Calculated properties

When OH on bare θ-TaN(0001) with an Ta outermost layer (coverage 1.12 × 10¹⁴ cm⁻², molecular state) is calculated with vdW-DF2 (remark: the surface is metastable, as it has a lower form; at best metastable, as a reacted form is lower in r2SCAN+rVV10), the shortest bond from adsorbate O to surface Ta is 2.23 angstrom.